First-principles data

DD-r2SCAN predicts that substitutional Ni on the Si site (NiSi) in sinoite (Si$_2$N$_2$O) (in its lowest form at each charge) (remark: the spin is unsure; the supercell may bias an open shell's anisotropy; not checked against measurements) has a slope of the defect formation energy versus biaxial strain in the (001) plane (tensile positive) for charge state 0 of -119 meV/% and a dE_f/dε (uniaxial stress ∥ [100], tensile ε > 0, q = 0) of -65 meV/%.

r²SCAN gives a free-standing 2.33 nm thick (100) film of TiN (Fm-3m) (11 atomic layers, 300 K, current along [001]) (remark: not checked against measurements) a ballistic conductance per width G/W at -0.2 eV relative to the Fermi level of 31.5 G₀/nm, a ballistic conductance per width G/W at -0.1 eV relative to the Fermi level of 32.6 G₀/nm, a ballistic conductance per width G/W at +0.1 eV relative to the Fermi level of 33.8 G₀/nm and a ballistic conductance per width G/W at +0.2 eV relative to the Fermi level of 34.8 G₀/nm.

DLPNO-CCSD(T)/CBS//B3LYP-D4 plus ωB97M-V/SMD solvation gives the aqueous cleavage of the Si-H bond of Si(SiH3)(NH2)(OH)-H (a cluster model of silicon with nitrogen) by F⁻ (3 further explicit waters, etchant at 1 mol/L, associative path) (remark: this method missed its lab check) a free energy of the pre-reaction complex with respect to the isolated reactants at 25 °C of 30.1 kJ mol⁻¹, a ΔG of TS1 for Si-F bond formation at 25 °C with respect to the separate reactants of 76.1 kJ mol⁻¹, a Gibbs energy change from the separated reactants to the first intermediate (adduct) at 25 °C of 37.3 kJ mol⁻¹, a ΔG of TS2 vs. separated reactants (H transfer, 25 °C) of 68.6 kJ mol⁻¹, a ΔG(separated reactants → adduct Int2) at 25 °C of 36.9 kJ mol⁻¹ and a Gibbs energy of the third activated complex (Si-O bond forming) minus the summed Gibbs energies of the individual reactants at 25 °C of 74.1 kJ mol⁻¹.

ωB97M-V with measured sublimation enthalpies and rev-vdW-DF2's formation energy of the solid predicts that the reaction TaCp(CO)4(g) + 2 SiH3CH3(g) → TaSi2(s) + 7/3 CH3CCH(g) + 4 CO(g) + 23/6 H2(g) (remark: this method missed its lab check) has a heat of reaction at 298 K (ΔH) of 4.79 eV.

RPBE ΔSCF on r2SCAN+rVV10 geometries gives a surface Ir atom (bonded to O and 9 Ir, and to Co of the adsorbate; 1.1 Å below the adsorbate-free surface's top heavy atom) beside reacted CoCp(CO)2 (split into C6H5CoO (on Ir) and CO (on Ir)) on Ir(111)-(2×2)-O (θ = 1/4, fcc sites) (coverage 0.98 per nm²) (remark: its lab check passed, but had no case like this; other products may be lower) an Ir 4f7/2 core-level binding energy (CLBE, Fermi-level reference, aligned to one measured peak) of 60.84 eV and an iridium 4f7/2 core-electron binding energy shift (ΔCEBE) from the same level in the substrate of 0.03 eV.

DD-PBE0 predicts that the O-site N dopant in amorphous InGaZnO (In/Ga/Zn = 3/1/2) (at an O site originally bonded to Ga at 1.80 Å, In at 2.07 Å, In at 2.24 Å, Fermi level at the conduction band minimum, against ½N2 and ½O2) (remark: a learned potential made the glass; not checked against measurements, and a related check on crystals missed; a single hole may be bound too weakly; one site in one model) has an energy of formation for charge state 0 of 4.62 eV.

PBEsol on HSE06 geometries predicts that the mean line of the regular Ge atoms inside the Ge in a stack of GeO2 on Ge(001) (model 2) (remark: one small model of the interface) has a standard deviation of the site-resolved initial-state Ge 2p XPS shifts of 0.06 eV.

PBE0-D3(BJ) predicts that the gas-phase reaction Ti(SiCl3)Cl3 → TiCl3 + SiCl3 has a d$_{reactant}$(Ti-Si), leaving ligand of 2.553 angstrom, a total Mayer-Wiberg bond order to the leaving ligand of 0.77, a compliance-based force constant of the bond that breaks of 128 N/m, a QTAIM charge of the leaving ligand in the reactant of -0.23 e and a D$_e$ (frozen fragment geometries) of 175 kJ mol⁻¹.

r²SCAN gives monoclinic (P21/c) Hf0.5Zr0.5O2 with Y on 6.25% of the cation sites and Ta on 6.25% of the cation sites (clamped to the polar phase's (001) plane at 0% biaxial strain, in its own lowest orientation, one quasi-random Hf14Zr14Y2Ta2O64 cell) (remark: not checked against measurements) a tr(ε^S)/3 (static, relative) of 19.4, a static permittivity normal to the film at fixed strain, with its long axis along the film's normal and its twofold axis in the film's plane of 16.1, a direction-averaged optical permittivity of 4.74, a smallest principal component of the clamped static dielectric tensor of 15.8, an intermediate principal value of the clamped static dielectric tensor of 21.1 and a highest principal component of the static clamped-strain permittivity of 21.5.

r²SCAN predicts that a Ga atom (bonded to 5 O; to 4 O without the defect; 3.65 Å from the defect) at an O vacancy holding one H (charge +1; as H on metal; the missing O was bonded to 1 In, 1 Ga and 2 Zn; nearest metals In at 1.9 Å, Zn at 2.0 Å, Zn at 2.1 Å, Ga at 2.2 Å and Ga at 3.6 Å) in a-In–Ga–Zn–O with cation ratio In:Ga:Zn = 2:1:1 (remark: not checked against measurements; a learned potential made the glass; without the cell's charged background, about 0.2 eV higher per unit of positive charge; with the core hole its sign may differ) has a Ga 1s binding energy shift without final-state effects, relative to the Ga average in the defect-free film of 0.21 eV and a Ga 1s BE shift (initial state only, same atom, defective minus pristine) of 0.31 eV.

HSE06 ΔSCF on r2SCAN+rVV10 geometries predicts that a surface Al atom (bonded to 5 O; 1.4 Å below the adsorbate-free surface's top heavy atom) beside intact adsorbed MoOCl4 on hydroxylated α-Al2O3(0001), with 15.3 bridging OH per nm² (coverage 0.73 per nm²) (remark: its lab check passed, but had no case like this; its calibration, in a metal, may not carry over; a bond of the surface opens) has an Al 2p3/2 core-level binding energy (CLBE, from the surface's pre-adsorption vacuum level, aligned to one measured peak) of 77.89 eV.

RPBE//rev-vdW-DF2 predicts that C$_2$H$_6$* dissociation to 2 CH$_3$* on the Co/Si termination of CoSi(100) (remark: not checked against measurements) has an energy change of the surface reaction, each species adsorbed on its own of 0.22 eV.